(101) face of alpha-cristobalite SiO2 carrying 4.9 hydroxyls per square nanometre as single silanols, C atom (in C2H6GaO3; bonded to 3 H and Ga) of the adsorbed product of the step O-GaMe2* + O3 → O-GaMe(CH2-OOOH)* (earlier: GaMe3 binds at O-H and loses Me as CH4), surface concentration Γ = 0.61 nm⁻² by r2SCAN ΔSCF on r2SCAN+rVV10 geometries (remark: its lab check passed, but had no case like this; the product may have lower forms) -> carbon 1s ionisation energy referred to the adsorbate-free surface's vacuum level after calibration against a single measured line 289.44 eV
p(2×2) asymmetric-dimer reconstruction of clean Si(100), C atom (bonded to 3 C and N) of intact adsorbed tBuNH2, surface concentration Γ = 0.85 nm⁻² by PBEsol ΔSCF on r2SCAN+rVV10 geometries -> carbon 1s ionisation energy referred to the adsorbate-free surface's vacuum level after calibration against a single measured line 292.02 eV
bare Ru(0001) surface, C atom (in C2H6N; bonded to 3 H and N; one of 4 alike) of the adsorbed product of the step Ti(NMe2)3* → Ti(NMe2)2* + NMe2* (earlier: Ti(NMe2)4 dissociates at its bond to NMe2), surface concentration Γ = 0.99 nm⁻² by r2SCAN ΔSCF on r2SCAN+rVV10 geometries (remark: its lab check passed, but had no case like this; the product may have lower forms) -> C 1s BE (vs. EF, one-point calibration to experiment) 285.37 eV
bare Rh(111) surface, C atom (bonded to 3 H and Si; one of 2 alike) of intact adsorbed SiMe2(NMe2)2, surface concentration Γ = 1.01 nm⁻² by RPBE ΔSCF on r2SCAN+rVV10 geometries (remark: its lab check passed, but had no case like this; the hole is probably overscreened in this small cell) -> C 1s BE (vs. EF, one-point calibration to experiment) 284.46 eV
bare CoSi2(111), ending in a Si-Co-Si trilayer, C atom (bonded to O, and to Co of the surface) of intact adsorbed CO, coverage 0.91 per nm² by RPBE ΔSCF on r2SCAN+rVV10 geometries (remark: its lab check passed, but had no case like this) -> C 1s BE (vs. EF, one-point calibration to experiment) 285.85 eV
hydroxyl-covered monoclinic HfO2(-111) with OH densities of 2.3 nm⁻² (terminal) and 2.3 nm⁻² (bridging), C atom (in C7H9Ru; bonded to H, 2 C and Ru; one of 4 alike) of the adsorbed product of the step O-H* + Ru(EtCp)2 → O-Ru(EtCp)* + EtCpH, surface concentration Γ = 0.76 nm⁻² by PBEsol ΔSCF on r2SCAN+rVV10 geometries (remark: its lab check passed, but had no case like this; the product may have lower forms) -> carbon 1s ionisation energy referred to the adsorbate-free surface's vacuum level after calibration against a single measured line 289.82 eV
bare Ir(111) surface, C atom (in CH3; bonded to 3 H, and to Ir of the surface; one of 2 alike) of reacted InMe3 (split into CH3In (on Ir) and 2 × CH3 (on Ir)), surface concentration Γ = 0.98 nm⁻² by RPBE ΔSCF on r2SCAN+rVV10 geometries (remark: its lab check passed, but had no case like this; other products may be lower) -> C 1s BE (vs. EF, one-point calibration to experiment) 282.84 eV
O-covered Mo(110) (0.50 ML, threefold sites, 2×1), C atom (bonded to 3 H and O; C-O 1.40 Å; one of 2 alike) of intact adsorbed Hf(OMe)4, surface concentration Γ = 0.89 nm⁻² by r2SCAN ΔSCF on r2SCAN+rVV10 geometries (remark: its lab check passed, but had no case like this; the hole is probably overscreened in this small cell) -> C 1s BE (vs. EF, one-point calibration to experiment) 286.43 eV
bare W(110) surface, C atom (in CH3Al; bonded to 3 H and Al) of reacted AlMe3 (split into CH3Al (on W) and 2 × CH3 (on W)), surface concentration Γ = 0.88 nm⁻² by PBEsol ΔSCF on r2SCAN+rVV10 geometries (remark: its lab check passed, but had no case like this; other products may be lower) -> C 1s BE (vs. EF, one-point calibration to experiment) 283.57 eV
NH2- and NH-covered beta-phase Si3N4(0001) (6.0 and 6.0 per nm², respectively), C atom (in C5H13O2Si; bonded to 3 H and O; 2.1 Å above the adsorbate-free surface's top heavy atom) of the adsorbed product of the step N-H* + Si(nPr)(OMe)3 → N-Si(nPr)(OMe)2* + MeOH, surface concentration Γ = 0.67 nm⁻² by r2SCAN ΔSCF on r2SCAN+rVV10 geometries (remark: its lab check passed, but had no case like this; the product may have lower forms) -> carbon 1s ionisation energy referred to the adsorbate-free surface's vacuum level after calibration against a single measured line 290.63 eV
pristine (0001) facet of α-phase Al2O3, C atom (in C5HF6O2; bonded to H and 2 C) of reacted hexafluoroacetylacetone (enol) (split into C5HF6O2 (on Al) and H (on O)), surface concentration Γ = 0.73 nm⁻² by PBEsol ΔSCF on r2SCAN+rVV10 geometries (remark: its lab check passed, but had no case like this; other products may be lower; less sure, as electrons probably drifted into a level that the hole pulls down) -> carbon 1s ionisation energy referred to the adsorbate-free surface's vacuum level after calibration against a single measured line 290.85 eV
clean NiSi(010) slab (Miller indices referred to the Pnma cell with b shortest), C atom (in C10H10Ru; bonded to H and 2 C, and to Si of the surface) of reacted RuCp2 (rearranged), surface concentration Γ = 0.89 nm⁻² by RPBE ΔSCF on r2SCAN+rVV10 geometries (remark: its lab check passed, but had no case like this; the thin slab distorts; the surface is metastable, as it has a lower form; other products may be lower) -> C 1s BE (vs. EF, one-point calibration to experiment) 284.47 eV
clean c-TaN(100) with a distorted structure, C atom (in C4F2; bonded to 2 C, and to Ta of the surface) of reacted hexafluorobutadiene (split into C4F2 (on N and Ta) and 4 × F (on Ta)), surface concentration Γ = 0.65 nm⁻² by r2SCAN ΔSCF on r2SCAN+rVV10 geometries (remark: its lab check passed, but had no case like this; the thin slab distorts; the surface is metastable, as it has a lower form; the slab is probably too thin, so it may be 0.4 eV off; other products may be lower) -> C 1s BE (vs. EF, one-point calibration to experiment) 283.15 eV
gaseous diisopropylamine (HNiPr2), C atom (bonded to H, N and 2 C; one of 2 alike), molecule in isolation by RPBE ΔSCF on r2SCAN+rVV10 geometries -> vacuum-referenced C 1s core-level binding energy calibrated against one experimental peak 291.09 eV, C 1s chemical shift referenced to the carbon atom bonded to 4 H in the free CH4 molecule 0.25 eV